Computed values

Q: What does HSE06 give for the (10-14) facet of rhombohedral ordered Mg<sub>0.5</sub>Cd<sub>0.5</sub>Te (R3m, rhombohedral) (terminated by half a plane of MgCd over 2 Te, from the bulk band edges)?
A: The electron affinity is 4.10 eV.

Q: What does HSE06 give for the (01-1) facet of triclinic potassium plumbite (P-1, triclinic) (terminated by 2 K over K<sub>2</sub>PbO<sub>3</sub>, from the bulk band edges)?
A: The electron affinity is 1.18 eV.

Task: estimate the r²SCAN result for the (0001) facet of hexacelsian (barium aluminosilicate) (P-3, trigonal) (terminated by half a plane of Ba over 3 O, from the bulk band edges).
Answer: electron affinity -0.12 eV

Task: estimate the r2SCAN+rVV10 result for the (001) surface of anti-Ruddlesden-Popper Sr4P2O (I4/mmm) (ending in Sr over P, from the bulk band edges).
Answer: electron affinity 1.96 eV

Task: estimate the r²SCAN result for the (014) facet of triclinic PtSi<sub>3</sub>P<sub>2</sub> (P1, triclinic) (terminated by PtSi<sub>3</sub>P<sub>2</sub> over PtSi<sub>3</sub>P<sub>2</sub>, from the bulk band edges).
Answer: electron affinity 4.62 eV

Task: estimate the r²SCAN result for the (111) facet of monoclinic SrCa<sub>5</sub>O<sub>6</sub> (C2/m, monoclinic) (terminated by SrCaO<sub>2</sub> over Ca<sub>2</sub>O<sub>2</sub>, from the bulk band edges).
Answer: electron affinity -0.13 eV

Task: estimate the HSE06 result for the (010) facet of monoclinic bismuth scandate (C2/m, monoclinic) (terminated by BiScO<sub>3</sub> over BiScO<sub>3</sub>, from the bulk band edges).
Answer: electron affinity 2.06 eV

Q: What does HSE06 give for the (100) facet of tetragonal AgIn<sub>2</sub>AsTe<sub>2</sub> (I-4m2, tetragonal) (terminated by AgIn<sub>2</sub>AsTe<sub>2</sub> over AgIn<sub>2</sub>AsTe<sub>2</sub>, from the bulk band edges)?
A: The electron affinity is 4.65 eV.

Task: estimate the r²SCAN result for the (310) facet of sillenite-type Bi<sub>12</sub>GeO<sub>20</sub> (terminated by Bi (out of Bi<sub>2</sub>O<sub>3</sub>) over half a plane of O, 3 O, half a plane of O, O, BiO<sub>3</sub> (out of Bi<sub>2</sub>O<sub>3</sub>) and BiO, from the bulk band edges).
Answer: electron affinity 2.41 eV

Q: What does r²SCAN give for the (010) facet of orthorhombic YCrS<sub>3</sub> (Pnma, orthorhombic) (terminated by half a plane of Cr over S, from the bulk band edges)?
A: The electron affinity is 4.63 eV.

Q: What does HSE06 give for the (100) facet of orthorhombic perovskite TbRhO<sub>3</sub> (terminated by 2 O over Tb, from the bulk band edges) (remark: 4f levels left out)?
A: The electron affinity is 3.07 eV.

Task: estimate the HSE06 result for the (100) facet of monoclinic rubidium chlorochromate (P2<sub>1</sub>/c, monoclinic) (terminated by Cl over CrO, from the bulk band edges).
Answer: electron affinity 4.33 eV